* KMgBr3 [Pnma]: DFT-r2SCAN crystal density 3.49 g cm⁻³, formation energy ΔEcp relative to the most competing phases 25 meV atom⁻¹, E_coh per atom 3.12 eV per atom
* WCl4 [P-1]: r2SCAN+U+rVV10 crystal density 4.37 g cm⁻³, formation energy ΔEcp relative to the most competing phases 33 meV atom⁻¹; vs experimental value: WCl4 (C2/m): density = 4.62 g/cm³ (288 to 298 K)
* Cr3TiO6 [P1]: r2SCAN+rVV10 crystal density 5.09 g cm⁻³, formation energy ΔEcp relative to the most competing phases 31 meV atom⁻¹, E_coh per atom 5.97 eV per atom, D(EF) 0.04 per eV per atom
* BaGe2P2 [I41/amd]: DFT-r2SCAN crystal density 4.58 g cm⁻³, formation energy ΔEcp relative to the most competing phases 92 meV atom⁻¹, E_coh per atom 3.85 eV per atom; vs experimental value: BaGe2P2 (P42mc): density = 4.6 g/cm³ (single crystal, measured density)